Calculated properties

formula, space group, case, functional, remark, result, expt.
ErAgTe2, No. 113, -, PBEsol, -, net magnetic moment 0.69 μB per atom, -
Pd5Au4Ag2(010), No. 2, d_slab = 14.5 Å, HSE06, -, computed band gap 0.00 eV, -
In8As7Sb, No. 121, "neutral Sb on the As site (site 2 of 3), 32-atom supercell", HSE12, -, computed widest gap near the Fermi level 0.526 eV; computed gap between filled and empty levels 0.526 eV, -
WMoSeTe3, No. 6, "Bi on the Te site (site 3 of 6), Bi doping level: 8.33%", r2SCAN+D3(BJ), -, density of states within about 0.4 eV of the Fermi level 0.351 states/eV per atom, -
HfPtPdCu, No. 119, -, r2SCAN+SOC, -, density of states within about 0.4 eV of the Fermi level 0.345 states/eV per atom, -
Pd3NiS4, No. 84, "neutral Ni vacancy, pure-element reservoirs, 32-atom supercell", HSE06, doubtful: it includes the strain energy of another functional's geometry, formation energy 3.91 eV, -
In7P2As2Sb3, R3m, -, PBEsol, -, elastic constant C33 95.87 GPa; elastic constant C44 21.06 GPa; Poisson's ratio (Hill average) 0.302; Vickers hardness (empirical estimate) 3.513 GPa, -
NiAs-type TiSe, P63/mmc, "I substituting for Se, 1 in 18", PBEsol, -, density of states within about 0.4 eV of the Fermi level 0.636 states/eV per atom, -
thoreaulite (Ta2SnO6), -, -, r2SCAN, -, formation energy -2.74 eV per atom, -
Li2PbGeSe4(100), No. 121, d_slab = 3.4 Å, optB86b-vdW, -, ionization potential 5.80 eV, -
cadmium diarsenide (CdAs2), No. 33, "neutral Cd vacancy, Cd-rich environment, 24 atoms per supercell", PET-OMAD-S (machine-learned potential), -, formation energy 1.20 eV, -
Hf6Zr2N(111), No. 225, d_slab = 20.6 Å, HSE06, -, work function 4.65 eV, -
Mg2Ga2S5, No. 164, "two-dimensional structure, 2 monolayers", rVV10, -, mean electron effective mass 0.18 electron masses, -
CmAs, -, "(001) film, about 12 Å thick, with Y for the outermost Cm", r2SCAN, -, work function 4.02 eV, -
ZrTi2MoGe2, No. 99, -, r2SCAN, -, volume 16.6 Å³ per atom, -
Sc2Zr2O7, No. 12, -, r2SCAN, -, volume 14.7 Å³ per atom, -
CaLa2Cu2O6(101), No. 139, d_slab = 3.7 Å, r2SCAN+D3(BJ), -, density of states within about 0.2 eV of the Fermi level 0.421 states/eV per atom, -
WMo3C4(100), No. 31, d_slab = 4.3 Å, PBEsol, -, computed band gap 0.00 eV, -
half-Heusler ZrRhSb, -, -, PBEsol, -, shear modulus (Hill average) 68.79 GPa; Young's modulus (Hill average) 179.4 GPa; elastic constant C11 239.9 GPa; elastic constant C12 108.5 GPa; elastic constant C44 70.95 GPa; Poisson's ratio (Hill average) 0.304, -
Co2TeO3Cl2, -, two-dimensional structure, PBEsol, -, lattice constant a 4.921 Å; lattice constant b 6.407 Å; height between the outermost atoms 8.402 Å, -
In6Se3S5, R3m, -, r2SCAN, -, lattice constant a 7.954 Å; lattice constant c 19.54 Å, -
ZrTiNb2N4, P3m1, "neutral N vacancy (next to 3 Nb and 3 Zr), 32-atom cell", TM, -, density of states within about 0.4 eV of the Fermi level 0.368 states/eV per atom, -
Hf2Ta4SiGe3, No. 38, -, AM05, -, density of states within about 0.4 eV of the Fermi level 0.333 states/eV per atom, -
aluminum sulfide (Al2S3), No. 109, -, DD-RSH-CAM, -, computed band gap 5.04 eV, Al2S3 (wurtzite): band gap = 4.1 eV (298 K)